First-principles data

According to DFT-PBEsol, Fe₂PdPt (Cmmm) (at a pressure of 6 GPa) has a magnetization M of 1.59 Bohr magnetons per atom. At the DFT-PBE level, Cs₂NiO₂ (I4/mmm) (constrained to the Rb₂NiO₂ lattice) shows a magnetization M of 0.40 Bohr magnetons per atom. At the DFT-PBEsol level, iron vanadate (FeVO₄) (Immm) shows a magnetization M of 0.00 Bohr magnetons per atom. According to vdW-DF-cx, Fe₆NbSi₆ (P6/mmm) has a magnetization M of 0.54 Bohr magnetons per atom.